crystal & symmetry & case & functional & mean bond length at the Te site for 4-fold coordination [Å] & mean bond length at the S site for 4-fold coordination [Å] \\
\hline
Cd2TeSSe4 & C2/m & 1 + 1 superlattice & r2SCAN & 2.803 & 2.572 \\